Calculated properties

- free-standing rutile (P42/mnm) TiO$_2$(001) slab with 10 cation layers, 2×2 slab model with a 84 Å² cross section, 4 H$_2$O added to each of its two faces: r2SCAN+rVV10 (remark: not checked against measurements; these methods wrongly put other TiO2 phases below rutile) energy above the bulk rutile polymorph (P42/mnm) plus free H$_2$O at 0 K 123.1 meV per cation